crystal; space group; method; result
CaLa2Sb2; I4/mmm; r2SCAN+rVV10; "hyperbolic window width ΔE 0.00 eV; chroma C* 10; CIE L* 65.6; a* -4; yellowness (b*) -9; smallest principal plasma frequency ħω_p 0.69 eV"
hexagonal Ti4SiN3; P63/mmc; r2SCAN; "hyperbolic window width ΔE 0.00 eV; chroma C* 13; CIE L* 86; a* -6; yellowness (b*) 12; smallest principal plasma frequency ħω_p 4.26 eV"
hexagonal Tm10In3Sb3; P-62m; r2SCAN+rVV10; "hyperbolic window width ΔE 0.00 eV; chroma C* 2; CIE L* 75; a* 1; yellowness (b*) 1; smallest principal plasma frequency ħω_p 1.37 eV"
δ-NiIn; Pm-3m; r2SCAN; "hyperbolic window width ΔE 0.00 eV; chroma C* 16; CIE L* 73.7; a* -7; yellowness (b*) 15; smallest principal plasma frequency ħω_p 6.97 eV"
hexagonal MgRh6P4; P-6m2; r2SCAN; "hyperbolic window width ΔE 0.00 eV; chroma C* 3; CIE L* 73; a* 3; yellowness (b*) -1; middle principal plasma frequency normalised by the highest 0.95"
cubic Mg3Pd4Bi; Im-3m; r2SCAN; "hyperbolic window width ΔE 0.00 eV; chroma C* 18; CIE L* 82; a* 8; yellowness (b*) 16; smallest principal plasma frequency ħω_p 6.03 eV"
alpha-MoSi2; I4/mmm; r2SCAN+rVV10; "hyperbolic window width ΔE 0.00 eV; chroma C* 6; CIE L* 74; a* 0.00; yellowness (b*) -6; smallest principal plasma frequency ħω_p 2.16 eV"
fcc Ni; -; r2SCAN; "hyperbolic window width ΔE 0.00 eV; chroma C* 3; CIE L* 87; a* -2; yellowness (b*) -2; smallest principal plasma frequency ħω_p 7.79 eV"
tetragonal MnNi6As; P4/mmm; r2SCAN+rVV10; "hyperbolic window width ΔE 0.00 eV; chroma C* 7; CIE L* 84; a* -3; yellowness (b*) 6; smallest principal plasma frequency ħω_p 4.17 eV"
tetragonal V3P; P42/n; r2SCAN; "hyperbolic window width ΔE 0.00 eV; chroma C* 2; CIE L* 81; a* 1; yellowness (b*) 2.3; smallest principal plasma frequency ħω_p 1.77 eV"
orthorhombic Ti5Os; Cmmm; r2SCAN; "hyperbolic window width ΔE 0.00 eV; chroma C* 2; CIE L* 78; a* 1; yellowness (b*) -2; smallest principal plasma frequency ħω_p 2.97 eV"
orthorhombic Tb4GeTe3; Cmmm; r2SCAN; "hyperbolic window width ΔE 0.00 eV; chroma C* 4; CIE L* 62; a* -1; yellowness (b*) 4; smallest principal plasma frequency ħω_p 3.49 eV"